Simulation summary

compound	symmetry	theory	result
double perovskite tricalcium tungstate	-	r2SCAN meta-GGA	density 5.17 g/cm³; E_hull (compound itself excluded from the hull) 8 meV per atom; cohesive energy 6.19 eV/atom
Al4Hg	Pmmn	r2SCAN meta-GGA	density 5.73 g/cm³; E_hull (compound itself excluded from the hull) 48 meV per atom; cohesive energy 2.92 eV/atom; DOS at the Fermi level 0.37 per eV per atom